DFT results

[rev-vdW-DF2//r²SCAN+rVV10] bare Cu(110) following fluorine adsorption, 8.4 × 10¹⁴ cm⁻² F added, removal of one surface atom as Cu(g), simulation cell with a 0.72 nm² cross-section parallel to the surface (remark: not checked against measurements; an upper bound): lowest removal energy found among the sites, with any ligands supplied by the surface = 3.81 eV
[HSE06//r²SCAN+rVV10] initially bare monoclinic ZrO2(-111), after adsorbing 3.0 HF per nm², removal of one surface atom as H2O(g), 1.33 nm² cell (remark: not checked against measurements; a rebuilt layer, which a real surface needn't reach; an upper bound): lowest removal energy found among the sites, with any ligands supplied by the surface = 1.12 eV
[rev-vdW-DF2//r²SCAN+rVV10] Ge(100)-p(2×2) + 3.1 HBr/nm², adsorbed on the bare buckled-dimer surface, removal of one surface atom as GeBr(g), simulation cell with a 1.28 nm² cross-section parallel to the surface (remark: not checked against measurements; an upper bound): lowest removal energy found among the sites, with any ligands supplied by the surface = 4.39 eV
[r²SCAN+rVV10] bare Al(110) following fluorine adsorption, 26.7 × 10¹⁴ cm⁻² F added, removal of one surface atom as AlF(g), simulation cell with a 0.90 nm² cross-section parallel to the surface (remark: not checked against measurements; a rebuilt layer, which a real surface needn't reach; an upper bound): lowest removal energy found among the sites, with any ligands supplied by the surface = 4.53 eV
[r²SCAN+rVV10] clean Mo(100), removal of one surface atom as Mo(g), simulation cell with a 0.79 nm² cross-section parallel to the surface (remark: not checked against measurements; an upper bound; r2SCAN+rVV10's magnetism here may be an artefact): lowest removal energy found among the sites, with any ligands supplied by the surface = 6.42 eV
[r²SCAN+rVV10] F/NiAl(110) with 26.0 F atoms nm⁻² adsorbed on the originally clean surface, removal of one surface atom as NiF2(g), simulation cell with a 0.92 nm² cross-section parallel to the surface (remark: not checked against measurements; a rebuilt layer, which a real surface needn't reach; an upper bound): lowest removal energy found among the sites, with any ligands supplied by the surface = 6.82 eV
[RPBE//r²SCAN+rVV10] hydroxylated monoclinic HfO₂(001) with 7.6×10¹⁴ bridging OH/cm², after adsorbing 5.7×10¹⁴ HCl/cm², removal of one surface atom as HfCl4(g), simulation cell with a 1.05 nm² cross-section parallel to the surface (remark: not checked against measurements; a rebuilt layer, which a real surface needn't reach; an upper bound): lowest removal energy found among the sites, with any ligands supplied by the surface = 0.03 eV
[r²SCAN+rVV10] initially bare NiSi(010) surface (Pnma, shortest axis b) at an adsorbed Br coverage of 7.1 nm⁻², removal of one surface atom as SiBr4(g), simulation cell with a 1.13 nm² cross-section parallel to the surface (remark: not checked against measurements; a rebuilt layer, which a real surface needn't reach; an upper bound; the starting surface has a lower form): lowest removal energy found among the sites, with any ligands supplied by the surface = 3.26 eV
[r²SCAN+rVV10] originally adsorbate-free amorphous InGaZnO₄ following an uptake of 12.0 HCl per nm², removal of one surface atom as H2O(g), simulation cell with a 1.16 nm² cross-section parallel to the surface (remark: not checked against measurements; a rebuilt layer, which a real surface needn't reach; an upper bound; one patch of a glass that a learned potential made): lowest removal energy found among the sites, with any ligands supplied by the surface = 1.50 eV
[HSE06//r²SCAN+rVV10] 4H-SiC(0001), with one H on each top Si atom, after adsorbing 12.2 H per nm², removal of one surface atom as SiH4(g), 0.98 nm² cell (remark: not checked against measurements; a rebuilt layer, which a real surface needn't reach; an upper bound; on the hexagonally stacked one of this polytype's two terraces): lowest removal energy found among the sites, with any ligands supplied by the surface = 2.33 eV
[rev-vdW-DF2//r²SCAN+rVV10] fluorinated α-Al₂O₃ (0001) surface, bridging F density 15.3 nm⁻², following replacement of 4.4 O nm⁻² at 2 F per O, removal of one surface atom as AlF3(g), simulation cell with a 1.37 nm² cross-section parallel to the surface (remark: not checked against measurements; a rebuilt layer, which a real surface needn't reach; an upper bound): lowest removal energy found among the sites, with any ligands supplied by the surface = 2.47 eV
[r²SCAN+rVV10] hydroxylated anatase TiO₂(001) (4.7 nm⁻² terminal OH) with 4.7 nm⁻² adsorbed HF, removal of one surface atom as TiF4(g), simulation cell with a 1.28 nm² cross-section parallel to the surface (remark: not checked against measurements; a rebuilt layer, which a real surface needn't reach; an upper bound): lowest removal energy found among the sites, with any ligands supplied by the surface = 3.95 eV
[rev-vdW-DF2//r²SCAN+rVV10] initially bare Ag(100), after adsorbing 3.0 Br per nm², removal of one surface atom as Ag(g), 1.33 nm² cell (remark: not checked against measurements; an upper bound): lowest removal energy found among the sites, with any ligands supplied by the surface = 3.09 eV
[rev-vdW-DF2//r²SCAN+rVV10] Si(100)-(2×1) slab, one OH plus one H per dimer, every OH on the same row side, removal of one surface atom as SiH(g), simulation cell with a 1.18 nm² cross-section parallel to the surface (remark: not checked against measurements; an upper bound): lowest removal energy found among the sites, with any ligands supplied by the surface = 6.42 eV
[HSE06//r²SCAN+rVV10] initially bare AlN(10-10), after adsorbing 6.5 HF per nm², removal of one surface atom as NH3(g), 0.93 nm² cell (remark: not checked against measurements; an upper bound): lowest removal energy found among the sites, with any ligands supplied by the surface = 6.25 eV
[r²SCAN+rVV10] initially bare MgO(100) surface at HBr coverage of 5.7 nm⁻², removal of one surface atom as MgBr2(g), simulation cell with a 1.41 nm² cross-section parallel to the surface (remark: not checked against measurements; a rebuilt layer, which a real surface needn't reach; an upper bound): lowest removal energy found among the sites, with any ligands supplied by the surface = 2.87 eV
[rev-vdW-DF2//r²SCAN+rVV10] initially bare Pd(110), after adsorbing 1.2 Cl per nm², removal of one surface atom as Pd(g), 0.86 nm² cell (remark: not checked against measurements; an upper bound; its electronic state is in doubt; r2SCAN+rVV10's magnetism here may be an artefact): lowest removal energy found among the sites, with any ligands supplied by the surface = 4.24 eV
[RPBE//r²SCAN+rVV10] TiN(111), with a full layer of O in the places of the next N, after adsorbing 9.7 F per nm², removal of one surface atom as TiF4(g), simulation cell with a 0.93 nm² cross-section parallel to the surface (remark: not checked against measurements; a rebuilt layer, which a real surface needn't reach; an upper bound): lowest removal energy found among the sites, with any ligands supplied by the surface = -0.12 eV
[rev-vdW-DF2//r²SCAN+rVV10] hydroxyl-covered (111) facet of bixbyite-structured In₂O₃ carrying 3.4 bridged OH groups per square nanometer, after taking up 3.4 HCl per square nanometer, removal of one surface atom as H2O(g), simulation cell with a 1.78 nm² cross-section parallel to the surface (remark: not checked against measurements; a rebuilt layer, which a real surface needn't reach; an upper bound): lowest removal energy found among the sites, with any ligands supplied by the surface = 0.74 eV
[RPBE//r²SCAN+rVV10] rearranged form of bare C54-TiSi2(001), after adsorbing 11.5 H per nm², removal of one surface atom as SiH4(g), simulation cell with a 1.57 nm² cross-section parallel to the surface (remark: not checked against measurements; a rebuilt layer, which a real surface needn't reach; an upper bound): lowest removal energy found among the sites, with any ligands supplied by the surface = 0.65 eV
[RPBE//r²SCAN+rVV10] initially bare (100) surface of NiO after replacing 0.7 O per nm² with 2 Cl each, removal of one surface atom as NiCl2(g), simulation cell with a 1.38 nm² cross-section parallel to the surface (remark: not checked against measurements; an upper bound): lowest removal energy found among the sites, with any ligands supplied by the surface = 1.85 eV
[rev-vdW-DF2//r²SCAN+rVV10] bare Ir(111) following hydrogen adsorption, 11.8 × 10¹⁴ cm⁻² H added, removal of one surface atom as IrH(g), simulation cell with a 0.76 nm² cross-section parallel to the surface (remark: not checked against measurements; an upper bound): lowest removal energy found among the sites, with any ligands supplied by the surface = 7.70 eV
[rev-vdW-DF2//r²SCAN+rVV10] bare Pt(111) following oxygen adsorption, 5.0 × 10¹⁴ cm⁻² O added, removal of one surface atom as Pt(g), simulation cell with a 0.80 nm² cross-section parallel to the surface (remark: not checked against measurements; an upper bound): lowest removal energy found among the sites, with any ligands supplied by the surface = 6.32 eV
[r²SCAN+rVV10] H/InP(110) with 8.2 H atoms nm⁻² adsorbed on the originally clean surface, removal of one surface atom as PH3(g), simulation cell with a 1.47 nm² cross-section parallel to the surface (remark: not checked against measurements; an upper bound): lowest removal energy found among the sites, with any ligands supplied by the surface = 1.62 eV
[HSE06//r²SCAN+rVV10] hydroxylated bixbyite Y2O3(111), with 3.1 bridging OH per nm², after adsorbing 4.1 HF per nm², removal of one surface atom as H2O(g), 1.94 nm² cell (remark: not checked against measurements; an upper bound): lowest removal energy found among the sites, with any ligands supplied by the surface = 1.22 eV
[RPBE//r²SCAN+rVV10] hydroxylated β-Ga₂O₃(010) (initially 5.8 terminal and 5.8 bridging OH/nm²) with 11.6 OH/nm² replaced by Br, removal of one surface atom as GaBr3(g), simulation cell with a 1.37 nm² cross-section parallel to the surface (remark: not checked against measurements; a rebuilt layer, which a real surface needn't reach; an upper bound): lowest removal energy found among the sites, with any ligands supplied by the surface = -0.38 eV
[HSE06//r²SCAN+rVV10] HF-modified hydroxylated α-quartz SiO₂(0001), starting from 9.7 geminal silanols per nm² and adsorbing 2.8 HF per nm², removal of one surface atom as SiF4(g), simulation cell with a 1.44 nm² cross-section parallel to the surface (remark: not checked against measurements; an upper bound): lowest removal energy found among the sites, with any ligands supplied by the surface = 13.19 eV
[rev-vdW-DF2//r²SCAN+rVV10] reconstructed hydroxylated hexagonal La₂O₃(0001) (OH-terminated) with 7.5 OH/nm² replaced by Cl, removal of one surface atom as LaCl3(g), simulation cell with a 1.20 nm² cross-section parallel to the surface (remark: not checked against measurements; a rebuilt layer, which a real surface needn't reach; an upper bound): lowest removal energy found among the sites, with any ligands supplied by the surface = 5.17 eV
[r²SCAN+rVV10] GaN(0001) surface precovered with 3/4 ML OH and 1/4 ML H₂O atop Ga, with 7.6 HF per nm² then adsorbed, removal of one surface atom as GaF3(g), simulation cell with a 1.05 nm² cross-section parallel to the surface (remark: not checked against measurements; a rebuilt layer, which a real surface needn't reach; an upper bound; the polar slab has an unscreened field; the starting surface has a lower form): lowest removal energy found among the sites, with any ligands supplied by the surface = 3.45 eV
[RPBE//r²SCAN+rVV10] Cl-covered cubic TaN(100) at a coverage of 20.8 Cl atoms/nm², starting from the clean surface, removal of one surface atom as TaCl5(g), simulation cell with a 0.77 nm² cross-section parallel to the surface (remark: not checked against measurements; a rebuilt layer, which a real surface needn't reach; an upper bound; r2SCAN+rVV10's magnetism here may be an artefact; the slab may be too thin; the starting surface has a lower form): lowest removal energy found among the sites, with any ligands supplied by the surface = -1.25 eV
[RPBE//r²SCAN+rVV10] Si₀.₅Ge₀.₅(100)-(2×1) precovered with 1 ML Cl (one per dimer atom), after adsorptive uptake of 6.5 O/nm², removal of one surface atom as GeO(g), simulation cell with a 1.23 nm² cross-section parallel to the surface (remark: not checked against measurements; a rebuilt layer, which a real surface needn't reach; an upper bound; one random arrangement of the alloy): lowest removal energy found among the sites, with any ligands supplied by the surface = 1.61 eV
[HSE06//r²SCAN+rVV10] β-phase Si₃N₄(0001) with 6.0 NH₂ and 6.0 NH per nm² and 0.7 HCl per nm² adsorbed on it, removal of one surface atom as NH3(g), simulation cell with a 1.50 nm² cross-section parallel to the surface (remark: not checked against measurements; an upper bound): lowest removal energy found among the sites, with any ligands supplied by the surface = 0.37 eV